{"formula": "Pd₂NiAu₃Sn₆", "sg": "C2/m, monoclinic", "case": "(1 1 0)-oriented surface, film thickness 4.0 Å", "xc": "SOGGA", "WF [eV]": 4.20}
{"formula": "VPd12Ag3", "sg": "P4/mmm", "case": "neutral Ag vacancy (site 2 of 2), 32-atom cell, from the pure elements", "xc": "r2SCAN", "defect formation enthalpy ΔHf [eV]": 1.46}
{"formula": "Ga₂SSeTe", "sg": "Cm, monoclinic", "case": "(0 1 0)-oriented surface, film thickness 9.7 Å", "xc": "r2SCAN", "E_surf [J/m2]": 0.30}
{"formula": "silicon monotelluride (SiTe)", "sg": "P-3m1, trigonal", "case": "2D sheet, 2 ML", "xc": "rVV10", "remark": "doubtful", "WF [eV]": 3.97}
{"formula": "CuIn₂Se₃Cl", "sg": "Cm, monoclinic", "case": "(0 1 0)-oriented surface, film thickness 6.1 Å", "xc": "r2SCAN", "ionization energy [eV]": 5.62}
{"formula": "Rb₂LiAs", "sg": "Cmcm, orthorhombic", "case": "(0 1 0)-oriented surface, film thickness 16.4 Å", "xc": "r2SCAN", "ionization energy [eV]": 2.48}
{"formula": "Sr₂Pt₄GaAl₃", "sg": "C222, orthorhombic", "case": "Ba_Sr, on 1 of 6 sublattice sites", "xc": "PBEsol", "substitution energy [eV]": 0.43}
{"formula": "AuBiO₂", "sg": "P2₁/m, monoclinic", "xc": "r²SCAN+D3(BJ)", "atomic volume [Å3/atom]": 17.2}
{"formula": "USb", "sg": "Pm-3m", "case": "P substituting for Sb, 1 in 16", "xc": "LDA", "density of states N(E) averaged over approximately EF ± 0.4 eV [states/eV per atom]": 2.789, "spin polarization P close to the Fermi level [%]": 69.47, "total spin magnetic moment of the cell [μB]": 40.26, "largest single-site spin moment (m_max) [μB]": 2.146}
{"formula": "corundum-type diindium trioxide", "xc": "r2SCAN", "a-axis length [Å]": 5.519, "unit-cell parameter c [Å]": 14.59, "theoretical density [g/cm3]": 7.189, "mean nearest-neighbour distance [Å]": 2.134, "average distance from In to its 6 nearest neighbors [Å]": 2.198, "expt.": "a = 5.487, c = 14.51 Å (α, corundum), density = 7.3115 g/cm³ (α, corundum)"}
{"formula": "CdGe₂O₅", "sg": "P-1, triclinic", "xc": "LDA", "remark": "doubtful: it includes the strain energy of another functional's geometry", "enthalpy of formation [eV/atom]": -1.78}
{"formula": "MgAu₂Bi", "sg": "P4/mmm, tetragonal", "xc": "MS0", "remark": "doubtful", "density of states N(E) averaged over approximately EF ± 0.4 eV [states/eV per atom]": 0.344}